Calculated properties

Calculations on an O atom (bonded to 3 Ga; 2.83 Å from the defect) at interstitial H (charge -1; as H on metal; nearest metals Ga at 1.5 Å, Ga at 2.7 Å, Ga at 2.9 Å, Ga at 3.1 Å and Ga at 3.4 Å) in amorphous Ga2O3 with LAK on r2SCAN geometries (remark: such values missed their lab check; a learned potential made the glass; usually not the lowest form at this charge) yield a quadrupole coupling C_Q of ¹⁷O of 5.18 MHz.
Calculations on the gas-phase reaction Al(Me-amd)I2 → Al(CH3NC(CH3)NCH2)I2 + H (Me-amd: N,N'-dimethylacetamidinate) with optB88-vdW//PBE0-D3(BJ) (remark: not checked against measurements) yield a reaction enthalpy at 298 K of 354.1 kJ/mol.